The (001) surface of La3SbO7 (Cmcm) (ending in La2O3 over 2 O, from the bulk band edges) was studied in HSE06 hybrid DFT, where its EA equals 0.30 eV. Within HSE06 hybrid DFT, CdI2-type VI₂(011̄3) (#164) (outermost layer I, subsurface V, from the bulk band edges) is found to have an EA of 2.28 eV. Within HSE06 hybrid DFT, Ca₄GeSe₅(100) (#79) (outermost layer half a plane of GeSe, subsurface CaSe, from the bulk band edges) is found to have an EA of 2.27 eV. As measured, SnO2 (P42/mnm) has an electron affinity of 4.8 eV. Within r2SCAN meta-GGA, SnO₂(110) (#60) (outermost layer O, subsurface Sn, O and O, from the bulk band edges) is found to have an EA of 5.86 eV. BaCoO₂(101̄0) (#152) (outermost layer half a plane of CoO, subsurface Ba, from the bulk band edges) was studied in r²SCAN+U, where its EA equals 1.14 eV. Cu₂SiS₃(110) (#36) (outermost layer CuSiS₂, subsurface Cu₂S₂, from the bulk band edges) was studied in r2SCAN meta-GGA, where its EA equals 3.75 eV. Cs₂HfF₆(0001) (#164) (outermost layer Cs, subsurface 3 F, from the bulk band edges) was studied in HSE06 hybrid DFT, where its EA equals -0.20 eV. HgCdS₂(010) (#33) (outermost layer HgCdS₂, subsurface HgCdS₂, from the bulk band edges) was studied in HSE06 hybrid DFT, where its EA equals 4.89 eV. Within HSE06 hybrid DFT, double perovskite Sr₂InOsO₆(001) (outermost layer 2 O, subsurface InOs, from the bulk band edges) is found to have an EA of 2.96 eV. BaP₈(001) (#2) (outermost layer P, subsurface P and BaP, from the bulk band edges) was studied in HSE06 hybrid DFT, where its EA equals 3.52 eV. double perovskite Sr₂CuWO₆(112) (outermost layer half a plane of O, subsurface O, from the bulk band edges) was studied in r2SCAN meta-GGA, where its EA equals 4.64 eV. cubic perovskite KNiF₃(100) (outermost layer NiF₂, subsurface KF, from the bulk band edges) was studied in r²SCAN+U, where its EA equals 2.24 eV. Within HSE06 hybrid DFT, Ca₂MgMoO₆(001) (#14) (outermost layer 2 O, subsurface MgMo, from the bulk band edges) is found to have an EA of 3.69 eV. Ba₃MgGeN₄(001) (#52) (outermost layer 3 Ba, subsurface 2 N, from the bulk band edges) was studied in HSE06 hybrid DFT, where its EA equals -0.02 eV. Within HSE06 hybrid DFT, La₅Gd₃O₁₂(010) (#1) (outermost layer GdO₂, subsurface La₂O, from the bulk band edges) is found to have an EA of -0.03 eV. Within r²SCAN+rVV10, BaSr₃S₄(111) (#123) (outermost layer half a plane of BaS, subsurface SrS, from the bulk band edges) is found to have an EA of 2.04 eV. åkermanite-type Sr₂CoSi₂O₇(110) (outermost layer Sr, subsurface 2 O, from the bulk band edges) was studied in r²SCAN+U, where its EA equals 0.55 eV. Within HSE06 hybrid DFT, the (10-11) surface of Sr2CaO3 (P-3m1) (ending in half a plane of Sr over O and Sr, from the bulk band edges) is found to have an EA of -0.82 eV. Within r2SCAN meta-GGA, the (11-20) surface of Ba12Cl5F19 (P-62m) (ending in 2 F over 2 Cl, from the bulk band edges) is found to have an EA of 0.90 eV. Ba₅Bi₃(101̄1) (#193) (outermost layer Bi, subsurface half a plane of Ba and Ba, from the bulk band edges) was studied in HSE06 hybrid DFT, where its EA equals 2.97 eV. Within r2SCAN meta-GGA, the (101) surface of α-ZnP2 (P43212) (ending in ZnP over P, from the bulk band edges) is found to have an EA of 3.89 eV. The (10-11) surface of SrSbAsO6 (P312) (ending in O over O and As, from the bulk band edges) was studied in r2SCAN meta-GGA, where its EA equals 4.16 eV. The (10-14) surface of Li2Ta4O11 (R-3c) (ending in O (out of TaO2) over Li, TaO (out of TaO2) and O, from the bulk band edges) was studied in r2SCAN meta-GGA, where its EA equals 2.29 eV. Within r2SCAN meta-GGA, RhVO₄(112) (#63) (outermost layer half a plane of O, subsurface half a plane of O and O, from the bulk band edges) is found to have an EA of 6.16 eV. Si₂SeS₃(401̄) (#8) (outermost layer S, subsurface S, from the bulk band edges) was studied in r²SCAN+rVV10, where its EA equals 3.55 eV. The (110) surface of Mn2As2O7 (C2/m) (ending in 2 O over Mn, from the bulk band edges) was studied in HSE06 hybrid DFT, where its EA equals 3.53 eV. Within HSE06 hybrid DFT, Cd₂GeSiP₄(001) (#82) (outermost layer half a plane of P, subsurface CdSi, from the bulk band edges) is found to have an EA of 3.93 eV. Within r2SCAN meta-GGA, the (001) surface of SrMgF4 (Cmcm) (ending in half a plane of F over SrMgF, from the bulk band edges) is found to have an EA of 1.12 eV. Within r²SCAN+rVV10, BaSrSeS(101̄1) (#160) (outermost layer half a plane of Ba, subsurface Se, from the bulk band edges) is found to have an EA of 1.65 eV. The (110) surface of CdZnSn2As4 (I-4) (ending in ZnSnAs2 over As, from the bulk band edges) was studied in HSE06 hybrid DFT, where its EA equals 4.74 eV. Within r²SCAN+rVV10, InAlAs₂(011̄8) (#160) (outermost layer As, subsurface InAlAs, from the bulk band edges) is found to have an EA of 4.09 eV. Within HSE06 hybrid DFT, Cs₄PbO₄(100) (#14) (outermost layer CsO, subsurface Cs, from the bulk band edges) is found to have an EA of 0.86 eV.